DFT results

Q: What does r²SCAN+rVV10 give for hafnium disulphide in P-3m1 (1T, (0001)[-1100] shear, other stresses relaxed) (remark: the indices depend on the axes' setting, which may be turned 180° about c from the usual one)?
A: The shortest interatomic distance d(Hf–S) at the highest stress for pairs that were neighbours before straining is 2.54 Å and the length of the longest original Hf–S bond at the stress maximum is 2.54 Å.